Calculated properties

We ran r²SCAN+U+rVV10 on VLiH$_{4}$P$_{4}$O$_{14}$ [No. 2] and found that its nearest-neighbour H–O distance is 1.00 Å, its nearest-neighbour P–O distance is 1.49 Å, its nearest-neighbour V–O distance is 1.95 Å and its nearest-neighbour Li–O distance is 2.07 Å. When Ni$_{7}$Mg$_{3}$B$_{2}$ [No. 166] is calculated with r2SCAN meta-GGA, the Ni 3d orbital occupancy per atom is 8.9, the DOS-weighted average of E − E$_{F}$ over occupied Ni 3d states is -1.99 eV, the B 2p orbital occupancy per atom is 2.8 and the DOS-weighted average of E − E$_{F}$ over occupied B 2p states is -4.60 eV. When Hg$_{3}$CsF$_{9}$ [No. 191] is calculated with r2SCAN meta-GGA, the mean net atomic charge of Cs from Bader analysis is 0.96 e, the mean net atomic charge of Hg from Bader analysis is 1.56 e and the mean net atomic charge of F from Bader analysis is -0.63 e. When Hf2Zr7 [P-62m] is calculated with r2SCAN meta-GGA, the principal component of the electric field gradient at the hafnium site is -3.09 ×10²¹ V/m², the hafnium electric field gradient (EFG) asymmetry parameter is 0.00, the magnitude of C$_{Q}$(Hf) is 252 MHz and the highest nuclear quadrupole resonance frequency of hafnium is 54.0 MHz. We ran r2SCAN meta-GGA on MgIr3(SO4)6 [R3] and found that its volume is 12.6 Å³ per atom. When YCrO3 [R-3c] is calculated with r²SCAN+U, the in-plane (ab) electron effective mass is 1.2 mₑ and the m$_{e}$*[001] is 1.4 mₑ. We ran r2SCAN meta-GGA on K3Ta3O6(BO3)2 [P-62m] and found that its C11 is 325 GPa, its C12 is 120 GPa, its C13 is 65.3 GPa, its C33 is 341 GPa and its C44 is 26.7 GPa. We ran r²SCAN+rVV10 on VU$_{2}$K$_{2}$Se$_{6}$ [No. 12] and found that its electron effective mass for density of states calculations is 2.0 mₑ, its conduction-band effective DOS at room temperature is 7e+19 cm⁻³, its energy offset of the next same-spin conduction band is 0.11 eV, its energy of the opposite-spin conduction band minimum above the CBM is 1.11 eV, its hole effective mass m$_{p}$* is 2.0 mₑ and its hole DOS effective mass is 3.4 mₑ.